Computed values

1. trigonal Cs2LiTiCl6 (No. 164): HSE06 total magnetic moment per atom 0.1 μ_B/atom